DFT results

* NpH2 (space group Fm-3m): DFT (PBEsol) (remark: not the ground state) D(E) averaged from about 0.4 eV below to about 0.4 eV above E_F 1.511 states/eV per atom, spin polarization near the Fermi level 75.51 %, isotropic shear modulus μ (Hill approximation) 19.45 GPa, VRH Young's modulus 53.89 GPa, second-order elastic constant C11 88.96 GPa, second-order elastic constant C12 73.32 GPa
* Zr₂Ti₅N₇ (space group I4/mmm), W replacing Ti (W_Ti) (site 3 of 3), 10% W: DFT (PBEsol) D(E) averaged from about 0.4 eV below to about 0.4 eV above E_F 0.400 states/eV per atom
* ZrNb3Al2C2 (space group P3m1), N substituting for C (next to 3 Nb and 3 Zr), 1 in 8: DFT (r2SCAN) D(E) averaged from about 0.4 eV below to about 0.4 eV above E_F 0.354 states/eV per atom
* ScPd5S (space group P4/mmm): DFT (r2SCAN) D(E) averaged from about 0.4 eV below to about 0.4 eV above E_F 0.403 states/eV per atom
* SrAu2ZnSn (space group I-4m2), Co substituting for Zn, 1 in 5: DFT (r2SCAN) D(E) averaged from about 0.4 eV below to about 0.4 eV above E_F 0.448 states/eV per atom, spin polarization near the Fermi level -9.15 %, net spin magnetization integrated over the cell 1.93 Bohr magnetons, max. atomic spin moment m_s 1.992 Bohr magnetons
* MoAl5 (space group P6322): DFT (LDA) D(E) averaged from about 0.4 eV below to about 0.4 eV above E_F 0.200 states/eV per atom
* Sn4SiGe3 (space group Pmm2), neutral Ge vacancy (next to 2 Ge and 2 Sn), 32-atom cell: hybrid DFT (HSE06) D(E) averaged from about 0.4 eV below to about 0.4 eV above E_F 0.183 states/eV per atom
* Hf₆PtBi (space group Pm3̄), neutral Bi-site vacancy (V_Bi), 32-atom cell: DFT (r2SCAN) D(E) averaged from about 0.4 eV below to about 0.4 eV above E_F 0.864 states/eV per atom